the gas-phase addition of NH3 to MoO2Cl2 to form MoO(NH2)(OH)Cl2 was studied in ωB97X-D3(BJ), where its distance in the product between the formerly bonded H and N atoms equals 4.12 Å, its H-N Mayer BO (cleaved bond, product) equals 0.00, its r(Mo–N) for the bond formed in the product equals 1.91 Å, its Mayer bond order of the product's new molybdenum–nitrogen bond equals 1.28, its r(H–O) for the bond formed in the product equals 0.97 Å and its Mayer bond order of the product's new hydrogen–oxygen bond equals 0.94.
the transition state of the gas-phase reaction Si(CH3)3(NHSi(CH3)3) + SiH(OSiH3)3 → Si(CH3)3(Si(OSiH3)3) + Si(CH3)3(NH2) (singlet path; second reactant: a molecular model of a hydride; surface modeled: silica) was studied in ωB97X-D3(BJ), where its r_H–N (forming bond) equals 1.04 Å and its Mayer bond index for the forming H-N bond equals 0.81.
the product complex of the gas-phase silylation Al(N(CH3)2)3 + SiH4 → Al(N(CH3)2)2(SiH3) + HN(CH3)2 (singlet spin state) was studied in ωB97X-D3(BJ), where its d(H–N) for the bond formed by the reaction equals 1.02 Å and its Mayer bond order of the new H–N bond made by the reaction equals 0.94.
Within ωB97X-D3(BJ), the prereactive complex for MoO2Br2(g) + SiH3NHSiH3(g) → MoO(N(SiH3)2)(OH)Br2(g) (singlet; second reactant: a molecular model of an imide bridge; surface modeled: silicon nitride) is found to have an interatomic distance R(H-N) for the bond cleaved during the reaction of 1.02 Å, a bond order (Mayer) of the H–N bond broken on going from reactants to products of 0.89, a d(Mo–N) for the bond formed by the reaction of 2.28 Å, a Mayer bond order of the new Mo–N bond made by the reaction of 0.44, a d(H–O) for the bond formed by the reaction of 3.13 Å and a Mayer bond order of the new H–O bond made by the reaction of 0.00.